First-principles data

* Pt₂AuZn in R3̄m: r2SCAN meta-GGA mean Bader charge (Pt) -0.33 e, mean Bader charge (Au) 0.01 e, mean Bader charge (Zn) 0.65 e
* NiPtGa in Pnma: r2SCAN meta-GGA absorption of a small sphere in water (400 to 700 nm) 18 μm²/μm³, absorption of a small sphere in water (700 to 1350 nm) 4.0 μm²/μm³
* C₈H₇KO₂S in P2₁/c: r2SCAN+rVV10 volume 11.0 Å³ per atom
* Zr₆ZnS₂ in Pnnm: r2SCAN meta-GGA mean Bader charge (Zr) 0.83 e, mean Bader charge (Zn) -1.68 e, mean Bader charge (S) -1.66 e
* Ta₂Nb₄In₃C₃ in C2/c: r2SCAN meta-GGA resistivity times mean free path along worst axis 26.2 ×10⁻¹⁶ Ω m²
* Na₃NpO₄(OH)₂·6H₂O in C2/c: r2SCAN+rVV10 mean Bader charge (Na) 0.89 e, mean Bader charge (Np) 2.95 e, mean Bader charge (O) -1.19 e, mean Bader charge (H) 0.62 e
* MgNbRuRh in F4̄3m: r2SCAN meta-GGA wavelength (dip in reflectance) 610 nm, reflectance (dip in reflectance) 50 %
* La(OH)Br₂ in P2₁/m: r2SCAN+rVV10 shifted to the HSE06 gap onset of direct absorption at 1 per μm 5.38 eV, computed onset above band gap 0.56 eV, onset of direct absorption at 10 per μm 5.71 eV, direct absorption at 589 nm 0.00 per μm, efficiency of an ideal solar cell 0.5 μm thick by direct absorption 0.0 %
* BiNi2Te2 in R-3m: r2SCAN+rVV10 absorption of a small sphere in water (400 to 700 nm) 17 μm²/μm³, absorption of a small sphere in water (700 to 1350 nm) 4.6 μm²/μm³
* Nb₂CrRu in P4/mmm: r2SCAN meta-GGA reflectance (450 nm) 55 %, reflectance (550 nm) 60 %, reflectance (633 nm) 65 %, reflectance (650 nm) 65 %
* Cs2NbOF5 in I4mm: r2SCAN with spin–orbit coupling valence spin splitting 4 meV, conduction spin splitting 0.00 meV
* FrLuMnSe₃ in Cmcm: r2SCAN+rVV10 hole mass (along b) 2.1 m_e, hole mass (along c) 5.0 m_e, hole mass (along a) 6.3 m_e